In the lab, In0.5Ga0.5P (alloy, F-43m) shows a band gap of 1.9 eV (298 K, direct, disordered, lattice-matched to GaAs, spectroscopic ellipsometry). According to RS-DDH, rhombohedral ordered In0.5Ga0.5P (space group R3m, No. 160) has a computed smallest direct gap of 1.519 eV. At the r²SCAN level, hexagonal titanium (space group P6/mmm, No. 191) (+1.5% [0001] uniaxial strain, lateral dimensions fixed) shows an average nearest-neighbor distance of 2.714 Å, a minimum first-shell distance around Ti of 2.637 Å and a longest Ti bond length in the first coordination shell of 3.002 Å. According to HSE06, BeZn2SeTeS (space group Cm) has a volume of 21.8 A^3/atom. According to r²SCAN, tetragonal Hf3Nb5Ru4 (space group I4/mmm, No. 139) (+2% [001] uniaxial strain) (remark: without LO-TO splitting) has a top zone-centre optical mode of 232 cm-1. According to BEEF-vdW, trigonal MoSe2TaTe2 (space group P3m1, No. 156) ((0001) plane strained biaxially by +1.6%) has a DOS near E_F (about ±0.2 eV) of 0.510 states/eV per atom, a strain energy of 5.806 meV/atom and a ⟨σ_∥⟩ (tension positive) of 2.330 GPa. According to r²SCAN, orthorhombic AuCuS (space group Cmcm, No. 63) (remark: without LO-TO splitting) has a top zone-centre optical mode of 348 cm-1. At the r²SCAN level, orthorhombic CuRhTi4 (space group Cmmm, No. 65) (remark: without LO-TO splitting) shows a top zone-centre optical mode of 321 cm-1. According to r²SCAN, tetragonal AuLa2LiO2Te2 (space group P-4m2, No. 115) ((001) plane strained biaxially by +0.75%) has a volume of 21.9 A^3/atom. According to rVV10, monoclinic SSb3ScTe5 (space group Pm, No. 6) has a computed smallest direct gap of 0.513 eV. When unstrained AlAs (zincblende, F-43m) is measured, the smallest direct gap is 3.0 eV. At the DD-r²SCANH level, zinc-blende AlAs (space group F-43m) (+1% biaxial strain in the (111) plane) shows a computed smallest direct gap of 2.911 eV. At the PBEsol level, MgCu2SiSe4 (space group Pmn21) (+2.4% uniaxial strain along [010], other dimensions held) shows a lowest zone-center optical phonon frequency (negative if imaginary) of 42.52 cm-1. At the r²SCAN+SOC level, monoclinic AgHg2InS3Se (space group Cm, No. 8) shows a volume of 26.0 A^3/atom.